- bare monoclinic HfO2(001), etch step *HfCl + HCl(g) → *HfCl-Cl + H (on 1 O) (HCl splitting its H-Cl bond; once the site has reacted with 1 HCl), 1.06 nm² cell: r2SCAN+rVV10 (remark: the surface is metastable, as it has a lower form) Bader charge of the reacting Hf atom at the transition state 2.61 e, Bader charge of the reacting O atom at the transition state -1.28 e, Bader charge of the reacting Cl atom at the transition state -0.53 e, Bader charge of the reacting H atom at the transition state 0.47 e
- α-cristobalite SiO2(101) with 4.9 single Si-OH groups per nm², reaction O-Hf(C5H5)(NMe2)2* + H2S → O-Hf(C5H5)(NMe2)(SH)* + HNMe2 (co-reactant's ligand exchange; following O-H* + HfCp(NMe2)3 → O-Hf(C5H5)(NMe2)2* + HNMe2; the grafted Hf is bonded to one O of the surface), cell cross-section 1.63 nm² parallel to the surface: r2SCAN+rVV10 Bader charge of the reacting Hf atom at the transition state 2.44 e, Bader charge of the reacting N atom at the transition state -1.23 e, Bader charge of the reacting S atom at the transition state -0.48 e, Bader charge of the reacting H atom at the transition state 0.36 e